DFT results

In17WMo3O36 (P1) by DFT-r2SCAN -> shear modulus of elasticity 58 GPa, elastic modulus (E) 156 GPa
HfNb5C6 (C2/m) by DFT-PBEsol -> shear modulus of elasticity 213 GPa, elastic modulus (E) 520 GPa
calcium indium sulfide (Imma) by DFT-r2SCAN -> shear modulus of elasticity 23 GPa, elastic modulus (E) 62 GPa
Zr4Al2S (C2/m) by DFT-r2SCAN -> shear modulus of elasticity 56 GPa, elastic modulus (E) 146 GPa
ZnNiAs2O7 (P21/c) by r2SCAN+U -> shear modulus of elasticity 44 GPa, elastic modulus (E) 118 GPa
TbCuW2O8 (P-1) by DFT-r2SCAN -> shear modulus of elasticity 48 GPa, elastic modulus (E) 127 GPa
YRu2O6 (P-31m) by DFT-r2SCAN -> shear modulus of elasticity 66 GPa, elastic modulus (E) 175 GPa
double perovskite Ba2CaMoO6 by r2SCAN+rVV10 -> shear modulus of elasticity 72 GPa, elastic modulus (E) 181 GPa
ikunolite (Bi4S3) (R-3m) by r2SCAN+rVV10 -> shear modulus of elasticity 16 GPa, elastic modulus (E) 43 GPa
Rh2ZrGa (I4/mmm) by DFT-r2SCAN -> shear modulus of elasticity 76 GPa, elastic modulus (E) 202 GPa
Sr8Mn15AgSb16 (Cm) by r2SCAN+rVV10 -> shear modulus of elasticity 24 GPa, elastic modulus (E) 62 GPa
Ti3W2MoB4 (Amm2) by DFT-r2SCAN -> shear modulus of elasticity 193 GPa, elastic modulus (E) 466 GPa